formula & space group & case & theory & mean density of states in a window of roughly ±0.4 eV centred on E_F [states/eV per atom] \\
\hline
Ba5Sn2Bi & I4/mcm, #140 & neutral missing Sn atom, 32-atom supercell & r²SCAN & 0.565 \\